First-principles data

formula  symmetry  system  functional  remark  result
3R-MoSe2  R3m  vacant Se site (VSe), site 3a at 0 0 0.42  DFT-HSE06  -  (0/-1) thermodynamic transition level above the valence band edge 0.76 eV; (0/-1) thermodynamic transition level below the conduction band edge 0.65 eV; (-1/-2) thermodynamic transition level above the valence band edge 1.20 eV; (-1/-2) thermodynamic transition level below the conduction band edge 0.21 eV
ZrGeO4  I41/amd  -  DFT-r2SCAN  -  electron polaron mass 1.1 m_0
BaMnZnP  P4/nmm  -  r2SCAN with spin–orbit coupling  -  Mn orbital magnetic moment (spin quantization axis along c) 0.008 μB; Mn orbital magnetic moment (spin quantization axis along a) 0.012 μB
BiZn2VO6  P-1  Si-for-vanadium substitution (Si_V), in the growth that favours it most  r2SCAN with HSE06 band edges  further charges may be stable  defect formation energy E^f for a mid-gap Fermi level 0.57 eV